Calculated properties

With r2SCAN meta-GGA, we obtain for a Ca5Bi6O8Cl12(013) slab in Immm a surface energy of 0.6 J/m².
With GGA-PBEsol, we obtain for the (11-21) surface plane of SrAg4Cd intermetallic in P-6m2 a surface energy of 0.8 J/m².
With r2SCAN meta-GGA, we obtain for the (100) surface of Cd6RhO8 in Fm-3m a surface energy of 0.8 J/m².
With r2SCAN meta-GGA, we obtain for the (20-1) surface plane of holmium molybdenum carbide Ho2Mo2C3 in C2/m a surface energy of 2.2 J/m².
Calculations on the (101) surface of strontianite (SrCO3) in Pnma with r2SCAN+rVV10 yield a surface energy of 0.7 J/m².
With r2SCAN meta-GGA, we obtain for the (100) surface plane of Y2Co3Al9 intermetallic in Cmcm (spin-unpolarized) a surface energy of 1.8 J/m².
With r2SCAN meta-GGA, we obtain for a Sr8Bi4OF2(114) slab in I4/mmm a surface energy of 0.6 J/m².
Calculations on the (111) surface of WMo2 in Fmmm with r2SCAN meta-GGA yield a surface energy of 3.4 J/m².
With r2SCAN meta-GGA, we obtain for a Co2GeAs(100) slab in P21/c (spin-unpolarized) a surface energy of 1.8 J/m².
With r2SCAN meta-GGA, we obtain for a L12 ScIn3(110) slab a surface energy of 0.8 J/m².
Calculations on the (0001) surface plane of scandium indium sulfide ScInS3 in R3c with r2SCAN meta-GGA yield a surface energy of 0.4 J/m².
Calculations on the (153) surface plane of Ba6Ag2Zn intermetallic in Fmmm with r2SCAN meta-GGA yield a surface energy of 0.4 J/m².
With r2SCAN meta-GGA, we obtain for an ordered MgGeAs1.5P0.5(31-1) slab in C2 (remark: may be polar) a surface energy of 0.8 J/m².
With r2SCAN meta-GGA, we obtain for the (310) surface of La5AlTe4 in I4/m a surface energy of 0.5 J/m².
With r2SCAN meta-GGA, we obtain for the (110) surface of Cu7Zn9 in Pm-3m a surface energy of 1.3 J/m².
Calculations on a chalcopyrite BeSiAs2(101) slab with r2SCAN meta-GGA yield a surface energy of 1.1 J/m².
Calculations on the (100) surface plane of Cd2GeO4 (cadmium orthogermanate) in Pnma with r2SCAN meta-GGA yield a surface energy of 0.6 J/m².
Calculations on a layered perovskite Ca3Ti2O7(001) slab with r2SCAN+rVV10 yield a surface energy of 1.3 J/m².
Calculations on an ordered MgTe0.75Se0.25(114) slab in P-4m2 with r2SCAN meta-GGA yield a surface energy of 0.4 J/m².
With r2SCAN meta-GGA, we obtain for the (20-1) surface plane of gadolinium bismuth oxide Gd3BiO3 in C2/m a surface energy of 0.9 J/m².
Calculations on a SrAu2SiSe4(011) slab in C2221 with r2SCAN+rVV10 yield a surface energy of 0.4 J/m².
Calculations on the (013) surface plane of magnesium aluminum silicide MgAlSi in Pnma with r2SCAN meta-GGA yield a surface energy of 0.7 J/m².
With r2SCAN+rVV10, we obtain for the (100) surface plane of MnFeGa2 intermetallic in I4/mmm a surface energy of 1.7 J/m².
With r2SCAN meta-GGA, we obtain for the (130) surface plane of yttrium copper silicide YCu4Si2 in Cmmm a surface energy of 1.5 J/m².
Calculations on the (130) surface of ZnTi6N4 in Cmcm with r2SCAN meta-GGA yield a surface energy of 1.8 J/m².
Calculations on the (21-32) surface plane of NdFe4Co intermetallic in P-6m2 with r2SCAN meta-GGA yield a surface energy of 1.9 J/m².
Calculations on a schafarzikite-type NiSb2O4(210) slab with r2SCAN+U yield a surface energy of 0.5 J/m².
With r2SCAN meta-GGA, we obtain for the (001) surface plane of ThMg intermetallic in P4/nmm a surface energy of 0.8 J/m².
Calculations on the (011) surface of Lu4Al2O9 in P21/c with r2SCAN meta-GGA yield a surface energy of 1.5 J/m².
With r2SCAN+rVV10, we obtain for the (10-17) surface plane of mercury indium telluride Hg4In5Te in R-3m a surface energy of 0.5 J/m².
Calculations on the (100) surface of MgZn2Se3 in Cmc21 with r2SCAN+rVV10 yield a surface energy of 0.5 J/m².
With r2SCAN meta-GGA, we obtain for the (010) surface of BeGeSbP in Cc a surface energy of 0.8 J/m².